First-principles data

1. ordered Mg0.5Zn0.5SiO3 (R3, rhombohedral), (11-20) facet: DFT (r2SCAN) surface energy 1.27 J/m2